## NiAl2 (Fm-3m)
hybrid DFT (HSE06) results
lowest optical phonon at the zone centre (negative if imaginary): 270.8 cm⁻¹

## Sc3Ru2Ir (P4/mmm)
DFT-PBEsol results
volume: 15.9 Å³/atom

## Al2CO (R-3m)
DFT-PBEsol results
remark: doubtful
static permittivity: 15.2

## Al3Zn2CuY3 (P-62m)
DFT-PBEsol results
elastic constant C33: 119.0 GPa
elastic constant C44: 80.00 GPa
Poisson's ratio (Hill average): 0.250
longitudinal speed of sound in a polycrystal: 5.379 km/s
transverse speed of sound in a polycrystal: 3.106 km/s
elastic Debye temperature: 383.3 K

## Ga2S2Te (I41md), +3% strain applied along the [100] axis
WC results
energy relative to the unstrained cell: 3.346 meV/atom
uniaxial stress, positive in tension: 1.501 GPa

## In3GaAl2As6 (P3m1)
DFT (r2SCAN) results
lattice constant a: 4.164 Å
lattice constant c: 20.47 Å
density: 4.959 g/cm³
mean distance to the nearest neighbour: 2.519 Å

## Ag3Ni (Pmmm)
DFT-PBEsol results
volume: 15.1 Å³/atom

## TaGa2AsO8 (Cmmm), biaxially strained by -3.6% in the (010) plane, cell otherwise fixed
DFT-PBEsol results
calculated smallest direct gap: 1.730 eV